Calculated properties

## Ru₂Si₃ (Pbcn, No. 60)
r2SCAN+rVV10//rev-vdW-DF2 results
harmonic enthalpy of formation at 298 K: -0.629 eV/atom

## La₂Pd₂Pb (P4/mbm, No. 127), r²SCAN geometry
r2SCAN + spin-orbit coupling + Boltzmann transport with a constant mean free path results
remark: not checked against measurements
transverse orbital magnetoresistance Δρ/ρ (averaged over three axes, with field times mean free path at 100 T nm): 2.6 %
transverse orbital magnetoresistance Δρ/ρ (averaged over three axes, with field times mean free path at 1000 T nm): 56 %
longitudinal orbital magnetoresistance Δρ/ρ (averaged over three axes, with field times mean free path at 100 T nm): 0.61 %
longitudinal orbital magnetoresistance Δρ/ρ (averaged over three axes, with field times mean free path at 1000 T nm): 6.6 %

## free-standing HfO₂ slab (parent phase: polar orthorhombic Pca21, orientation: (001), cation layers: 6), polar c axis, 1×2 supercell, 3 OH⁻ adsorbed on the positive surface and as many H⁺ on the negative surface per 52 Å² cell
LDA on r2SCAN+rVV10 geometries results
remark: not checked against measurements
energy of the crystal that it was cut from relative to the bulk monoclinic (P21/c) phase: 48.6 meV per cation

## parallel bilayer of WSi2N4 on MoSi2N4 in AbBcBbA BcCaCcB stacking, bottom-up stacking notation, uppercase anions, strained into a commensurate 1×1 cell
rev-vdW-DF2 results
remark: not checked against measurements
valence band maximum relative to the vacuum above: -5.345 eV
conduction band minimum relative to the vacuum above: -3.704 eV

## second transition state in the aqueous cleavage of the Ge-Si bond of Ge(OSiH3)3-SiH3 (a cluster model of SiGe under its native oxide) by F⁻, 3 further explicit waters, etchant at 1 mol/L, associative path; at this point: Ge-O forms, Ge-Si breaks and H transfer
ωB97M-V/SMD//B3LYP-D4 results
Ge-Si Wiberg bond order (bond to the leaving group): 0.12
intrinsic atomic orbital charge on the central Ge: 1.72 e
intrinsic atomic orbital charge on the leaving Si: -0.23 e
Ge-O Wiberg bond order (forming bond): 0.44

## gas-phase reaction Rh(acac)(chd) → Rh(chd) + acac, acac: acetylacetonato, chd: 1,3-cyclohexadiene
PBE0-D3(BJ) results
remark: not checked against measurements; a structure keeps a stray imaginary mode
bond dissociation enthalpy at 298 K: 433.5 kJ/mol
reaction entropy at 298 K and 1 bar: 226 J/(mol K)

## beta-Si3N4 (P63/m), Ge on Si's site next to Si on N's site, charge +3, Cs symmetry, local vibrational mode: the highest of 4, mainly a stretch of N-Si
RPBE at r2SCAN's lattice results
remark: may lie within the host's longitudinal optical band
harmonic wavenumber: 1130 cm-1

## L12 Al₃Lu, orientation-averaged, single crystal, diffuse surface scattering (p = 0)
r2SCAN + a Boltzmann size-effect model results
remark: not checked against measurements; its bulk resistivity comes from a calculation that missed its lab check
square-wire resistivity at 295 K (5 nm wide): 32.4 μΩ cm
square-wire resistivity at 295 K (10 nm wide): 19.7 μΩ cm
square-wire resistivity at 295 K (20 nm wide): 13.1 μΩ cm
square-wire resistivity at 295 K (50 nm wide): 9.16 μΩ cm

## amorphous indium gallium zinc oxide with an atomic ratio of In:Ga:Zn = 3:1:1, O atom (bonded to 3 In; 3.05 Å from the defect) at an O vacancy (charge +2; the missing O was bonded to 4 In; nearest metals In at 2.3 Å, In at 2.4 Å, In at 2.5 Å, In at 2.6 Å and In at 3.6 Å)
LAK on r2SCAN geometries results
remark: such values missed their lab check; a learned potential made the glass
quadrupole coupling C_Q of ¹⁷O: 4.80 MHz

## amorphous indium gallium zinc oxide with an atomic ratio of In:Ga:Zn = 2:1:2, In atom (bonded to 5 O; 2.51 Å from the defect) at an O vacancy holding two H (charge +2; as one H on metal and a hydroxyl; the missing O was bonded to 2 In and 2 Zn; nearest metals In at 2.2 Å, In at 2.6 Å, Zn at 2.7 Å, Zn at 3.0 Å and In at 3.8 Å)
r²SCAN results
remark: not checked against measurements; a learned potential made the glass; the structure isn't a minimum in HSE06; without the cell's charged background, about 0.2 eV higher per unit of positive charge; with the core hole its sign may differ
initial-state In 1s binding-energy shift (relative to its element's mean in the defect-free film): -0.12 eV
initial-state In 1s binding-energy shift (relative to the same atom without the defect): 0.06 eV

## Rh_4/1T-PtSe₂ (monolayer)
r2SCAN+rVV10 results
remark: this method missed its lab check; reactions weren't searched for, so a lower one may exist
energy of a form that breaks surface bonds, relative to the lowest intact form: -2.50 eV

## aqueous oxidation of the Si-Si bond of Si(SiH3)(SnH3)(OH)-SiH3 (a cluster model of SiGeSn) by HO2⁻, 1 M etchant, +3 explicit H2O, multi-step oxidation
LC-ωPBE-D3(BJ)/SMD//B3LYP-D4 results
remark: this method missed its lab check; the change with temperature is unreliable; a lower path may exist
log10 of the Eyring rate per bond in s⁻¹ (80 °C, 1 mol/L of etchant): 1.3

## gaseous PBr, name: phosphorus monobromide
binary-encounter-Bethe (BEB) theory on Hartree-Fock orbitals with an ωB97M-V threshold results
remark: not checked against measurements
electron-impact ionization rate coefficient (Maxwellian electrons, kT = 2 eV): 3.9e-16 m³/s
electron-impact ionization rate coefficient (Maxwellian electrons, kT = 3 eV): 2.7e-15 m³/s
electron-impact ionization rate coefficient (Maxwellian electrons, kT = 5 eV): 1.5e-14 m³/s
electron-impact ionization rate coefficient (Maxwellian electrons, kT = 10 eV): 6.7e-14 m³/s

## ZnTe (F4̄3m, No. 216), carbon at an interstitial site
DD-RSH-CAM results
remark: a lower state may be missing; spin-orbit coupling matters here, and is left out; a charge may not be stable; this method missed its lab check
transition level above valence band (+2/+1): 0.03 eV
transition level below conduction band (+2/+1): 2.77 eV

## amorphous SiO₂ with 4.1 OH/nm², reaction O-H* + Mo(C6H6)2 → O-Mo(C6H6)(C6H6·H)* at a full inhibitor layer of bis(dimethylamino)dimethylsilane (bound by SiMe2(NMe2)2 + H* → SiC4H12N* + C2H7N; 2.1 per nm²), less one molecule per cell,, 1.45 nm² supercell
optB88-vdW//r2SCAN+rVV10 results
remark: not checked against measurements; a spectator ligand has slipped on or left its metal; a structure isn't fully relaxed; one patch of a glass that a learned potential made; the reference layer relaxed to a lower form; the slab has a lower form
transition-state energy (relative to the separated reactants): 0.88 eV
shift of the transition-state energy by the inhibitor (inhibited less uninhibited surface, each at its best site): 1.30 eV

## reaction of AlF₃ with Si₂H₆ to form Al(SiH₃)F₂ and SiH₃F in the gas phase
ωB97X-D3(BJ) results
Al-Si distance (new bond in the first product): 2.42 Å
Al-Si Mayer bond order (new bond in the first product): 0.97
Hirshfeld charge on the Al in the first product: 0.62 e
Si-F distance (new bond in the second product): 1.61 Å
Si-F Mayer bond order (new bond in the second product): 1.06
Hirshfeld charge on the Si in the second product: 0.43 e